DFT results

Task: estimate the transition-state theory on ωB97M-V//r²SCAN+rVV10 (no better than guessing on published processes) result for the initial uptake of HfCl4 with no inhibitor on Si0.5Ge0.5(100), with OH on each dimer's Si and H on its Ge, on alternate sides of the row versus amorphous SiO2 with 4.1 OH per nm² (precursor at 10 Pa) (remark: r2SCAN+rVV10 missed its lab check on sticking probabilities; first steps on ideal surfaces, not a film's selectivity; one patch of a glass that a learned potential made; the slab has a lower form; this approach missed its lab check on selectivity).
Answer: log10 uptake-rate selectivity of hydroxylated SiGe over SiO2 at 150 °C 0.0, log10 uptake-rate selectivity of hydroxylated SiGe over SiO2 at 250 °C -0.2 and log10 uptake-rate selectivity of hydroxylated SiGe over SiO2 at 350 °C -0.6